Computed values

- Fe4Ni2CdGa (#115): r2SCAN volume 12.6 Å³/atom
- InAl2B2Sb4P (#44): MACE-MPA-0 (machine-learned potential) volume 24.0 Å³/atom
- CoPt2Ni5 (#139): MACE-MPA-0 (machine-learned potential) volume 12.4 Å³/atom
- ordered GaSb0.25As0.75 (#8), -1.5% uniaxial strain along [001]: r2SCAN volume 24.0 Å³/atom